Simulation summary

Q: What does DD-PBE0 on HSE06 geometries give for Mg on Si's site next to Mg on Si's site in 4H-SiC (space group P63mc) (4H polytype, charge -1, spin 3/2, on the hexagonal site of Si and the quasi-cubic site of Si, about C1 symmetry, nucleus: C with 3 Si at 1.85 to 1.86 Å and 1 Mg at 2.15 Å, 3.49 Å from the atom with the most spin)?
A: The ¹³C isotropic hyperfine parameter a_iso is 11.8 MHz, the dipolar ¹³C hyperfine coupling constant T (A∥ = a_iso + 2T) is 14.2 MHz and the N↑ − N↓ in the atom's Voronoi cell is 0.445 electrons.

Task: estimate the r2SCAN on HSE06 geometries result for the (Al_C + Be_C) complex in cubic diamond (C) (charge 0, spin 1/2, about Cs symmetry, nucleus: C with 3 C at 1.51 to 1.58 Å, 1 Be at 1.64 Å and 1 Al at 2.17 Å, 4.11 Å from the atom with the most spin) (remark: in a test radical the isotropic part was over 25% off the all-electron value).
Answer: ¹³C isotropic hyperfine parameter a_iso 10.7 MHz and dipolar ¹³C hyperfine coupling constant T (A∥ = a_iso + 2T) 4.76 MHz